Within DFT-HSE06, LiZn2Ta2F15 (space group P3c1) is found to have a calculated direct band gap of 7.42 eV and a calculated electronic band gap E_g with SOC included of 7.27 eV.

CuRu2Cl6 (space group Cm, monoclinic) was studied in DFT-r2SCAN (remark: the magnetic order is undecided), where its largest atomic magnetic moment equals 0.38 μB, its μ_0M_s equals 0.00 T and its energy by which FM order is favored over the best competing order equals -1 meV per magnetic atom.

Ni6Ga2O9 (space group P-31m, trigonal) was studied in DFT-HSE06, where its net spin moment equals 0.00 μB per atom.

Within DFT-r2SCAN, Rb2Si2O5 (space group Ibam) is found to have a mean atomic volume of 17.5 Å3/atom.